Computed values

compound  symmetry  system  functional  largest moment of an atom by PBEsol+U+V [μB]
α-CrSr$_{2}$O$_{4}$  -  element: Cr  PBEsol+U+V (U and V by linear response)  1.75
Rb2NiFeCl6  P4/mmm  element: Ni  PBEsol+U+V (U and V by linear response)  3.58
Rb2CoF6  Fm-3m  element: Co  PBEsol+U+V (U and V by linear response)  0.87
orthorhombic TiYO$_{3}$  -  element: Ti  PBEsol+U+V (U and V by linear response)  0.70